First-principles data

With DFT (PBEsol), we obtain for cation-codoped polar orthorhombic Hf0.5Zr0.5O2 containing Ca (6.25% of cation sites) and W (6.25% of cation sites) (fully relaxed at zero stress, one Hf14Zr14Ca2W2O64 special quasirandom structure, uniform switching path that exchanges the polar and spacer layers) (remark: the same calculation in r2SCAN+rVV10 missed its lab check; real films switch at far lower fields) an intrinsic coercive field from the path's steepest slope (forward) of 9.0 MV/cm and an intrinsic coercive field from the path's steepest slope (backward) of 11.0 MV/cm.

With r²SCAN+rVV10, we obtain for Hf0.5Zr0.5O2:Ce (Pca2₁, Ce on 6.25% of cation sites) (film orientation (111), biaxial strain -2%, one Hf15Zr15Ce2O64 SQS, switching path: uniform, via tetragonal) (remark: this method missed its lab check; real films switch at far lower fields) an intrinsic coercive field from the path's steepest slope (forward) of 9.3 MV/cm and an intrinsic coercive field from the path's steepest slope (backward) of 10.5 MV/cm.

Calculations on Hf0.5Zr0.5O2:Si (Pca2₁, Si on 3.12% of cation sites) (0 GPa, one Zr16Hf15SiO64 quasirandom supercell, spatially uniform +P to −P switching, cross-plane oxygen motion through Pbcm) with DFT (r2SCAN) (remark: the same calculation in r2SCAN+rVV10 missed its lab check; real films switch at far lower fields) yield an intrinsic coercive field from the path's steepest slope (forward) of 25.0 MV/cm and an intrinsic coercive field from the path's steepest slope (backward) of 19.4 MV/cm.

Calculations on Y,F-codoped polar orthorhombic ZrO2 (Pca2₁) with Y on 6.25% of cation sites and F on 3.12% of anion sites (fully relaxed at zero stress, one Zr30Y2O62F2 special quasirandom structure, uniform switching path that exchanges the polar and spacer layers) with r²SCAN+rVV10 (remark: this method missed its lab check; real films switch at far lower fields) yield an intrinsic coercive field from the path's steepest slope (forward) of 10.0 MV/cm and an intrinsic coercive field from the path's steepest slope (backward) of 6.4 MV/cm.